First-principles data

dissociation of adsorbed SiH2I into adsorbed SiHI and H on Cu(111) by RPBE//rev-vdW-DF2 (remark: not checked against measurements) → reaction energy E_rxn, non-interacting separate adsorbates 0.19 eV
antipolar orthorhombic (Pbca) Hf0.5Zr0.5O2 with Al on 6.25% of the cation sites, Ga on 6.25% of the cation sites and compensating vacancies on 3.12% of the O sites, stress-free, one quasi-random Hf14Zr14Al2Ga2O62 cell by HSE06 on r2SCAN+rVV10 geometries (remark: not checked against measurements; the polar phase is strongly distorted) → highest occupied state relative to that of the ferroelectric Pca2_1 phase (anion alignment) 0.00 eV, conduction band edge relative to that of the polar Pca21 phase, with levels aligned at the anions -0.03 eV
an isolated pair of neutral F and Mo atoms, lowest electronic state found, relative to the separate atoms by scalar-relativistic LDA (remark: not checked against measurements) → energy relative to the separated atoms at R = 0.5 Å 761.3 eV, energy relative to the separated atoms at R = 0.6 Å 420.5 eV, energy relative to the separated atoms at R = 0.7 Å 230.5 eV, energy relative to the separated atoms at R = 0.8 Å 129.0 eV, energy relative to the separated atoms at R = 0.9 Å 73.99 eV, energy relative to the separated atoms at R = 1 Å 42.85 eV
PtSbSe in P213, r²SCAN geometry by r2SCAN + Boltzmann transport with a constant relaxation time (remark: this method missed its lab check on Hall coefficients for a constant mean free path; the mean Hall coefficient's sign depends on the scattering that is assumed) → initial slope dρ_H/dB of the ordinary Hall resistivity at 295 K (negative if electron-like) -6.00 ×10⁻¹⁰ m³/C
the third transition state in the aqueous cleavage of the Si-O bond of Si(OSiH3)F2-OSiH3 (a cluster model of SiO2) by HF2⁻, 3 further explicit waters, etchant at 1 mol/L, associative path; at this point: Si-O breaks by B3LYP-D4/C-PCM → Si–O distance to the leaving group 2.855 Å, modulus of the imaginary frequency ω_i 69 cm⁻¹
Ru(0001), with a quarter layer of O in hcp hollows (2×2), Cl atom (bonded to Si, and to Ru of the surface; Cl-Si 2.20 Å, Cl-surface Ru 2.56 Å) of intact adsorbed Si2Cl6, coverage 0.99 per nm² by r2SCAN on r2SCAN+rVV10 geometries (remark: at best metastable, as a reacted form is lower) → Bader charge on Cl in the ground state -0.67 e, final-state Bader charge of Cl, including the core-hole charge -0.08 e, ΔN_Bader of the adsorbate (core-hole state minus ground state, overestimates charge transfer) 0.57
TaSi2 in P6222, vacancy-mediated migration of Pt, occupying the Si lattice site, associated with a missing Si atom by PBEsol on r2SCAN geometries (remark: not checked against measurements; activation energies built on it missed their lab check) → migration energy along [001] 0.88 eV, upper-bound activation energy for migration in three dimensions 0.89 eV, highest transition-state energy among the impurity hops, referenced to the ground-state impurity–vacancy complex 0.88 eV
SiO2 on 4H-SiC(0001) and (000-1) (model 4), Si atom (bonded to 4 C at 1.85 to 1.89 Å; 1.9 Å from the defect's centre; 1.4 Å into the 4H-SiC from the interface at the C face (000-1) of 4H-SiC) at a C dangling bond (backed by three Si) (charge 0; spin moment 1 μB; 0.9 Å into the 4H-SiC from the interface at the C face (000-1) of 4H-SiC) in a stack by HSE06 ΔSCF (remark: atoms' shifts narrowly missed their lab check; one small model of the interface; the mean of any spin-split line; the frozen core made Si's shifts 12% too large in test molecules) → Si 2p CLS vs. the mean BE inside defect-free 4H-SiC 0.17 eV
amorphous Al2O3 with 7.2 OH per nm², surface O atom (bonded to H and Al, and to Ti of the adsorbate; 0.7 Å below the adsorbate-free surface's top heavy atom) beside intact adsorbed TiI4, coverage 0.90 per nm² by r2SCAN on r2SCAN+rVV10 geometries (remark: one small patch, and a learned potential made the glass; the surface is metastable, as it has a lower form; partly dissociated, with a bond stretched by over 18%; a bond of the surface opens) → Bader charge on O in the ground state -1.36 e, final-state Bader charge of O, including the core-hole charge -0.93 e
the reaction CHOH* → CH* + OH* on Al-terminated γ-TiAl(110) by rev-vdW-DF2 (remark: this method missed its lab check) → reaction barrier measured from the adsorbed reactant 0.02 eV
the reaction RuCp2* → Ru(cyclo[CCHCHCHCH])(Cp)* + H* on Al-terminated RuAl(100) precovered with 22.3 Ru per nm², 1.61 nm² cell by harmonic transition-state theory on r2SCAN+rVV10//rev-vdW-DF2 (remark: the same calculation in rev-vdW-DF2 missed its lab check on clean surfaces' barriers; may include the slab's own magnetism; it may split as it lands; the barrier may be far too high, as the path may not begin at the reactant's lowest pose; the program warned about an electronic state; the search may have missed a lower arrangement of the layer; may be too fast, as any rise to the separated fragments isn't counted) → log10 of the forward rate coefficient in s⁻¹ at 200 °C -1.1, log10 of the forward rate coefficient in s⁻¹ at 300 °C 1.3, log10 of the forward rate coefficient in s⁻¹ at 400 °C 3.0
4-atom Mo cluster on CH3-terminated Si(111), with one CH3 per top-layer Si atom, lowest-energy isomer identified, without surface reaction by r2SCAN+rVV10 (remark: this method missed its lab check; rests on an intact structure that is metastable against reacting with the surface) → formation energy per atom relative to the bulk metal 3.85 eV, average binding energy per atom of the supported cluster, free-atom reference (positive = bound) 2.14 eV, binding energy relative to separate adsorbed clusters of 2 and 2 atoms (positive if bound) 2.63 eV